First-principles data

Formula, Symmetry, Method, Reflectance at 450 nm [%], Reflectance at 550 nm [%], Reflectance at 633 nm [%], Reflectance at 650 nm [%]
hexagonal Li-Pt compound LiPt, #187, r2SCAN meta-GGA, 53, 58, 60, 60
cubic lanthanum aluminum oxide La3AlO, #221, r²SCAN+rVV10, 63, 59, 67, 67
orthorhombic La-Mg-Sn compound LaMg5Sn2, #71, r2SCAN meta-GGA, 62, 57, 57, 58
orthorhombic Sr-Cu-Al compound Sr2CuAl2, #71, r2SCAN meta-GGA, 52, 57, 56, 58